At the r²SCAN level, YbYGa4 (P6/mmm) shows a G-modulus of 53 GPa and a Young's modulus of 126 GPa.

At the r2SCAN+rVV10 level, TlPrHgTe3 (P63mc) shows a G-modulus of 12 GPa and a Young's modulus of 32 GPa.

At the r²SCAN level, ScCoB4 (Cmmm) shows a G-modulus of 189 GPa and a Young's modulus of 447 GPa.

According to GGA-PBE, Rb2Na8O5 (I4/mmm) has a G-modulus of 21.4 GPa and a Young's modulus of 54 GPa.

At the r²SCAN level, Ti2Co3Si (P63/mmc) shows a G-modulus of 96 GPa and a Young's modulus of 251 GPa.

At the r²SCAN level, OsIrB2 (P-6m2) shows a G-modulus of 124.5 GPa and a Young's modulus of 334 GPa.

According to r²SCAN, KPt3IrO8 (R-3m) has a G-modulus of 29 GPa and a Young's modulus of 75 GPa.

According to r²SCAN, Gd3Co4Zn2Si6 (I4/mmm) has a G-modulus of 75 GPa and a Young's modulus of 187 GPa.

According to r²SCAN, Li2TlBr2Cl (P-4m2) has a G-modulus of 9.4 GPa and a Young's modulus of 25 GPa.

According to r²SCAN, AuCd4 (P-3m1) has a G-modulus of 14 GPa and a Young's modulus of 39 GPa.

According to r2SCAN+rVV10, CdPoO3 (Pna21) has a G-modulus of 33 GPa and a Young's modulus of 88 GPa.

According to r2SCAN+rVV10, Sr2CuO2Br2 (I4/mmm) has a G-modulus of 32 GPa and a Young's modulus of 78 GPa.

At the GGA-PBE level, TiNbRu2 (P4/mmm) shows a G-modulus of 71 GPa and a Young's modulus of 193 GPa.

According to r²SCAN, Pd4Al3Si (R3) has a G-modulus of 74 GPa and a Young's modulus of 194 GPa.

At the r²SCAN level, La2Pd2Pb (P4/mbm) shows a G-modulus of 28 GPa and a Young's modulus of 75 GPa.

At the r2SCAN+rVV10 level, TlCl (thallium chloride) (P213) shows a G-modulus of 3 GPa and a Young's modulus of 8 GPa. When TlCl (Pm-3m) is measured, the shear modulus is 9 GPa and the Young's modulus is 25 GPa.